Computed values

CCSD(T)//ωB97X-D3(BJ) predicts that the gas-phase ion-pair formation e⁻ + Mo(allyl)(CO) → Mo(CO)⁺ + allyl⁻ + e⁻ (remark: not checked against measurements; some of this molecule's thresholds have a large triples correction; a ground state's spin is unsure) has a thermodynamic threshold energy at 0 K of 8.94 eV.
ωB97M-V//ωB97X-D3(BJ) gives the gas-phase dissociative electron attachment e⁻ + SnMe3(OH) → SnMe3 + OH⁻ (remark: not checked against measurements) a thermodynamic threshold energy at 0 K of 2.38 eV.
B2GP-PLYP-D3(BJ)//ωB97X-D3(BJ) gives the gas-phase dissociative ionization e⁻ + Mo(NtBu)2F2 → Mo(NtBu)F2 + NtBu⁺ (rearranged) + 2 e⁻ (remark: not checked against measurements; the double hybrid and the other functionals disagree) a thermodynamic threshold energy at 0 K of 11.19 eV.
ωB97M-V//ωB97X-D3(BJ) predicts that the gas-phase ion-pair formation e⁻ + InMe3(NMe3) → InMe2(NMe3)⁺ + CH3⁻ + e⁻ (remark: not checked against measurements) has a thermodynamic threshold energy at 0 K of 7.75 eV.
r2SCAN-D4//ωB97X-D3(BJ) predicts that the gas-phase ion-pair formation e⁻ + Co(CO)2(NO)(CNMe) → Co(CO)2(CNMe)⁺ + NO⁻ + e⁻ (CNMe: methyl isocyanide) (remark: not checked against measurements) has a thermodynamic threshold energy at 0 K of 8.99 eV.
r2SCAN-D4//ωB97X-D3(BJ) gives the gas-phase dissociative electron attachment e⁻ + GaOBr → GaO + Br⁻ (remark: not checked against measurements) a thermodynamic threshold energy at 0 K of -0.14 eV.
PBE0-D3(BJ)//ωB97X-D3(BJ) gives the gas-phase DI channel e⁻ + WO2Cl2 → 2e⁻ + WOCl2⁺ + O (remark: not checked against measurements) a thermodynamic threshold energy at 0 K of 15.61 eV.
B2GP-PLYP-D3(BJ)//ωB97X-D3(BJ) predicts that the gas-phase DEA reaction BCl2(NH2) + e⁻ → BCl(NH2) + Cl⁻ (remark: not checked against measurements) has a thermodynamic threshold energy at 0 K of 1.60 eV.
CCSD(T)//ωB97X-D3(BJ) gives the gas-phase DI channel e⁻ + WS2 → 2e⁻ + WS⁺ + S (remark: not checked against measurements; a ground state's spin is unsure) a thermodynamic threshold energy at 0 K of 12.60 eV.
ωB97M-V//ωB97X-D3(BJ) gives the gas-phase DEA reaction IrHCl3 + e⁻ → IrCl3 + H⁻ (remark: not checked against measurements) a thermodynamic threshold energy at 0 K of 1.85 eV.
CCSD(T)//ωB97X-D3(BJ) predicts that the gas-phase DEA reaction SF3Cl + e⁻ → SF2Cl + F⁻ (remark: not checked against measurements) has a thermodynamic threshold energy at 0 K of 0.42 eV.
B2GP-PLYP-D3(BJ)//ωB97X-D3(BJ) gives the gas-phase dissociative electron attachment e⁻ + InMe(vinyl) → In(vinyl) + CH3⁻ (remark: not checked against measurements) a thermodynamic threshold energy at 0 K of 1.01 eV.